r2SCAN+DMFT on the frontier bands at 600 K predicts that YMoO₃ in Pnma has an instantaneous m_loc along one axis (DMFT, frontier bands) of 2.96 Bohr magnetons.
DFT-r2SCAN predicts that LiLuO₂ in R3̄m has a crystal density of 7.65 g/cc, an E_compound − E_competing phases of 76 meV per atom and an E_coh of 5.97 eV/atom.
r2SCAN+rVV10 predicts that Cs₄Cu₃AuTe₁₄Se₂ in P1 has a heat of formation of -0.4 eV/atom.
r2SCAN+rVV10 gives BaIn₂BiSb in Pm a net magnetization of 0.0 μ_B/atom.